First-principles data

* amorphous HfO₂ bearing 6.7 OH groups per square nanometer, N atom (in C6H19AlN3; bonded to H, 2 C and Al; donating an H bond to O) of reacted Al(NMe2)3 (turned into C6H19AlN3 (with H from the slab, on Hf and O)), at a coverage of 0.84/nm²: r²SCAN ΔSCF on r²SCAN+rVV10 geometries (remark: not checked against measurements; one small patch, and a learned potential made the glass; other products may be lower) N 1s binding energy shift relative to N bonded to 2 C and Al in gas-phase Al(NMe2)3 1.86 eV, initial-state part of the N 1s shift (relative to N bonded to 2 C and Al in gaseous Al(NMe2)3) 2.51 eV, final-state (screening) part of the N 1s shift (relative to N bonded to 2 C and Al in gaseous Al(NMe2)3) -0.65 eV
* clean Cu(100) surface, N atom (bonded to O, and to 4 Cu of the surface) of intact adsorbed NO, at a coverage of 0.99/nm²: RPBE ΔSCF on r²SCAN+rVV10 geometries (remark: not checked against measurements) work-function-corrected N 1s binding energy shift vs. N with 3 bonded H neighbours in NH₃ vapour (Φ of the adsorbate-free surface added) -1.93 eV
* gallium mononitride, rhenium on the gallium site (Re_Ga), charge +4, atom: N with 1 Re at 1.83 Å and 3 Ga at 2.14 Å, 1.8 Å from the defect: r²SCAN ΔSCF (remark: such values missed their lab check; less sure, as charge may have moved towards the hole) N 1s core-level binding energy shift from the defect-free crystal 2.86 eV, core-hole screening component of the nitrogen 1s XPS chemical shift vs. the defect-free crystal -0.45 eV
* aluminium nitride, calcium-vacancy pair (Ca_Al–V_N), charge -2, atom: N with 3 Al at 1.82 to 1.84 Å and 1 Ca at 2.23 Å, 2.2 Å from the defect: r²SCAN ΔSCF (remark: such values missed their lab check) N 1s core-level binding energy shift from the defect-free crystal -1.94 eV, N 1s initial-state CLS vs. defect-free bulk -1.84 eV, core-hole screening component of the nitrogen 1s XPS chemical shift vs. the defect-free crystal -0.10 eV
* adsorbate-free β-Si₃N₄(0001), N atom (in C6H14NSi; bonded to 2 C and Si) of reacted SiH3(NiPr2) (split into C6H14NSi (on N and Si), H (on Si) and 2 × H (on N)), at a coverage of 0.67/nm²: PBEsol ΔSCF on r²SCAN+rVV10 geometries (remark: not checked against measurements; the surface is metastable, as it has a lower form; other products may be lower) chemical shift of the nitrogen 1s binding energy relative to nitrogen bound to 2 C and Si in SiH₃(NiPr₂) vapour -0.20 eV
* GaN(0001)–HfO₂ interface structure, N atom (bonded to 4 Ga at 1.88 to 2.04 Å; 1.9 Å from the defect's centre; 1.5 Å into the GaN from the interface at the Ga face (0001) of GaN) at a Ga dangling bond (backed by three N) (charge +1; 1.2 Å into the GaN from the interface at the Ga face (0001) of GaN) in a stack: PBEsol ΔSCF on HSE06 geometries (remark: atoms' shifts narrowly missed their lab check; one small model of the interface) N 1s XPS peak shift towards higher binding energy from the mean peak position inside defect-free GaN 0.75 eV, nitrogen 1s chemical shift excluding final-state screening, referred to the average photoemission line inside the GaN without the defect 0.79 eV, N 1s core-level shift due to final-state screening, measured from the interior average of the GaN with the defect absent -0.04 eV
* amorphous InGaZnO₄ bearing 6.9 OH groups per square nanometer, N atom (bonded to 2 C and Hf; N-C 1.45 Å, N-Hf 2.08 Å) of intact adsorbed Hf(NEtMe)4, at a coverage of 0.43/nm²: PBEsol ΔSCF on r²SCAN+rVV10 geometries (remark: not checked against measurements; one small patch, and a learned potential made the glass; the surface is metastable, as it has a lower form; at best metastable, as a reacted form is lower) N 1s CLS (reference: N bound to 2 C and 1 Hf in gas-phase TEMAHf) -0.57 eV
* Al2O3 on GaN(0001), N atom (bonded to 3 Ga at 1.84 to 1.85 Å; 2.1 Å from the defect's centre; 6.1 Å into the GaN from the interface at the N face (000-1) of GaN) at a Ga vacancy (charge -3; 6.1 Å into the GaN from the interface at the Ga face (0001) of GaN) in a stack: PBEsol ΔSCF on HSE06 geometries (remark: atoms' shifts narrowly missed their lab check; one small model of the interface; the glass has partly ordered) N 1s XPS peak shift towards higher binding energy from the mean peak position inside defect-free GaN -2.25 eV, nitrogen 1s chemical shift excluding final-state screening, referred to the average photoemission line inside the GaN without the defect -2.31 eV, N 1s core-level shift due to final-state screening, measured from the interior average of the GaN with the defect absent 0.06 eV
* α-cristobalite SiO2(101) with 2.4 OSiMe3 and 2.4 OH per nm², N atom (in a molecule with no bond to the surface; bonded to 2 C and Zr; one of 3 alike) of intact adsorbed ZrCp(NMe2)3, coverage 0.61 per nm²: PBEsol ΔSCF on r²SCAN+rVV10 geometries (remark: not checked against measurements; one of several forms of this termination) ΔEB N 1s relative to ZrCp(NMe2)3 in the gas phase, N with 2 C and Zr neighbours, averaged over 3 atoms -0.78 eV
* Si(100)-(2×1), with one NH2 and one H on each dimer, and every NH2 on the same side of the row, N atom (bonded to 2 C and Zr; accepting an H bond from N; one of 4 alike) of intact adsorbed Zr(NMe2)4, coverage 0.85 per nm²: r²SCAN ΔSCF on r²SCAN+rVV10 geometries (remark: not checked against measurements) core-level shift (CLS) of N 1s relative to N with 2 C and one Zr as bonded neighbours in the isolated Zr(NMe2)4 molecule -1.28 eV, initial-state contribution to the N 1s core-level shift relative to N bonded to 2 C and Zr in gas-phase Zr(NMe2)4 -0.18 eV, relaxation contribution to the N 1s BE shift relative to N bonded to 2 C and Zr in the free Zr(NMe2)4 molecule -1.10 eV
* hydroxylated β-Ga2O3(010), with 5.8 terminal OH and 5.8 bridging OH per nm², N atom (in C6H18N3Ti; bonded to 2 C and Ti, and to Ga of the surface) of the adsorbed product of the step O-H* + Ti(NMe2)4 → O-Ti(NMe2)3* + HNMe2, coverage 0.73 per nm²: r²SCAN ΔSCF on r²SCAN+rVV10 geometries (remark: not checked against measurements; the product may have lower forms) N 1s binding energy minus that of N bonded to 2 C and Ti in gas-phase Ti(NMe2)4 -0.02 eV, initial-state part of the N 1s shift (relative to N bonded to 2 C and Ti in gaseous Ti(NMe2)4) 0.94 eV, final-state (screening) part of the N 1s shift (relative to N bonded to 2 C and Ti in gaseous Ti(NMe2)4) -0.96 eV